First-principles data

α-Si3N4 (space group P31c), Er on Si's site, on the 6c site with 4 N neighbours at a mean 1.74 Å / DFT-r2SCAN (remark: this charge state isn't settled) / Bader charge of the Er atom (defect charge -3): 1.96 e